BaPt2Cu2Au (space group No. 66)
functional: DFT (LDA)
density of states N(E) averaged over approximately EF ± 0.4 eV: 0.415 states/eV per atom

Sc5SiTe4 (space group I4/m), Ge substituting for Si, 1 in 4
functional: DFT-r2SCAN
density of states N(E) averaged over approximately EF ± 0.4 eV: 0.530 states/eV per atom

Ca2RhPdSn4 (space group No. 38), Ag_Rh defect, 1 out of 4
functional: DFT-PBEsol
density of states N(E) averaged over approximately EF ± 0.4 eV: 0.379 states/eV per atom

CaRhAl5 (space group No. 123), La_Ca defect, 1 out of 4
functional: r²SCAN+SOC
density of states N(E) averaged over approximately EF ± 0.4 eV: 0.301 states/eV per atom

MgCu9In2 (space group No. 12), V_Cu^× defect (site 2 of 3), simulation box of 36 atoms
functional: DFT-r2SCAN
density of states N(E) averaged over approximately EF ± 0.4 eV: 0.355 states/eV per atom

V6PtGa (space group No. 200)
functional: MS-PBEl
density of states N(E) averaged over approximately EF ± 0.4 eV: 1.113 states/eV per atom

Mo2VSnS8 (space group No. 156), In_Mo defect (site 1 of 2), 1 out of 6
functional: SOGGA
density of states N(E) averaged over approximately EF ± 0.4 eV: 0.348 states/eV per atom
degree of spin polarisation around EF: -12.99 %
largest local spin magnetic moment μ_spin: 0.739 Bohr magnetons

Co2Zr3Si4 (space group C2/m), Sc substituting for Zr (13-fold site), 1 in 9
functional: DFT-r2SCAN
density of states N(E) averaged over approximately EF ± 0.4 eV: 0.550 states/eV per atom